DFT results

scalar-relativistic ωB97M-V predicts that a pair of neutral Li and Ag atoms in vacuum (ΔE = E_pair − ΣE_atom, lowest electronic state identified) (remark: not checked against measurements) has an interaction energy (0.1 Å apart) of 9486.7 eV, an interaction energy (0.125 Å apart) of 6533.6 eV, an interaction energy (0.15 Å apart) of 4739.5 eV, an interaction energy (0.2 Å apart) of 2799.6 eV, an interaction energy (0.25 Å apart) of 1813.7 eV and an interaction energy (0.3 Å apart) of 1216.1 eV.
rev-vdW-DF2 predicts that solid W(C6H5O)6 (C6H5O has SMILES [O-]c1ccccc1) (molecular solid crystallizing in P21/c, primitive cell containing 4 formula units) has a density of 1.668 g/cm³ and a lattice constant along the unique axis of 16.109 Å.
r²SCAN + dilute-defect thermodynamics predicts that a Zr-on-Si antisite defect (Zr_Si) in tetragonal dizirconium silicide (Zr₂Si) (I4/mcm, tetragonal) (remark: not checked against measurements) has an effective formation energy at low temperature (stoichiometric crystal) of 3.49 eV.
DD-RSH-CAM gives a Sn atom occupying a W lattice site (Sn_W) in 2H-tungsten disulfide (P6₃/mmc, hexagonal) a transition level above valence band (-1/-2) of 1.08 eV and a transition level below conduction band (-1/-2) of 0.54 eV.
PBE0-D3(BJ) gives the gas-phase reaction CuCp(PH3) → CuCp + PH3 a Cu-P distance to the leaving ligand in the reactant of 2.096 Å, a total Wiberg-Mayer bond order to the leaving ligand of 0.61, a relaxed force constant of the bond that breaks of 190 N/m, a Bader charge on the leaving ligand in the reactant of 0.15 e and an electronic dissociation energy to unrelaxed fragments of 192 kJ/mol.
LAK on r²SCAN geometries predicts that R3m InGaZnO₄ with 25% of the In atoms replaced by Si (3.1×10²¹ cm⁻³) (crystal with separate Ga and Zn layers, neutral dopants in a periodic supercell, undoped r2SCAN lattice parameters, without SOC) (remark: the same calculation in HSE06 missed its lab check) has an optical effective mass along c (undoped host with as many electrons in rigid bands) of 0.960 m_e and an optical effective mass perpendicular to c (undoped host with as many electrons in rigid bands) of 0.555 m_e.
LAK on r²SCAN geometries predicts that an O atom (bonded to 2 In and 1 Ga at 1.84 to 2.17 Å) in InGaZnO₄ quenched into the amorphous state at 270 K ps⁻¹ (pristine, quenched model 6) (remark: such values missed their lab check; a learned potential made the glass) has a quadrupole coupling C_Q of ¹⁷O of 4.51 MHz.
a collision-limit estimate on r²SCAN-D4//PBE0-D3(BJ) predicts that the gas-phase reaction WCl5(NHMe) → WCl5 + NHMe (remark: not checked against measurements; spin-orbit coupling is treated only roughly) has a log10 of an upper bound on the high-pressure rate constant in s⁻¹ (200 °C) of -5.9, a log10 of an upper bound on the high-pressure rate constant in s⁻¹ (300 °C) of -1.7 and a log10 of an upper bound on the high-pressure rate constant in s⁻¹ (400 °C) of 1.3.
r²SCAN-D4//ωB97X-D3(BJ) gives the gas-phase dissociative electron attachment e⁻ + SiMe(NHMe) → Si(NHMe)⁻ + CH3 (remark: not checked against measurements; a ground state's spin is unsure) a thermochemical threshold energy at 0 K of 2.66 eV.
DD-PBE0 on HSE06 geometries predicts that a N atom occupying an O lattice site complexed with the O vacancy (N_O–V_O) in ferroelectric orthorhombic hafnia (charge 0, spin 1/2, on the O site with 3 Hf at a mean 2.10 Å and the O site with 4 Hf at a mean 2.18 Å, about C1 symmetry, nucleus: Hf with 6 O at 2.06 to 2.26 Å and 1 N at 2.14 Å, 6.39 Å from the atom with the most spin) (remark: the electron may be partly the host's own) has a net spin on the atom (in its Voronoi cell) of 0.010 electrons.
optB88-vdW//rev-vdW-DF2 predicts that *TaF₅ + *SiCl₃ → *TaF₄ + *SiCl₃F on Si-terminated TaSi₂(101̄2) (remark: this method puts whole depositions too far uphill) has a reaction energy (each species adsorbed separately) of 0.09 eV.
RPBE predicts that NiAl (CsCl prototype), Σ3 (112)[11̄0] symmetric tilt grain boundary, Mg on Al site (A = 0.80 nm² per solute) (remark: not checked against measurements) has a segregation energy from a substitutional site in bulk NiAl (negative if bound) (most stable site) of -0.08 eV.